First-principles data

| Crystal | Case | Method | Remark | Transition level below conduction band (0/-1) [eV] | Transition level below conduction band (-1/-2) [eV] | Transition level above valence band (0/-1) [eV] | Transition level above valence band (-1/-2) [eV] |
|---|---|---|---|---|---|---|---|
| amorphous InGaZnO$_4$ containing an O_i defect | at a site where it rests at charge 0 as a peroxide ion, with O bonded to Ga at 2.04 Å, Zn at 2.16 Å, In at 2.27 Å, and O bonded to Ga at 2.06 Å, Ga at 2.15 Å, In at 2.42 Å | DFT-HSE06 | a learned potential made the glass; not checked against measurements, and a related check on crystals missed; a single hole may be bound too weakly; one site in one model | 0.53 | 1.08 | 2.05 | 1.50 |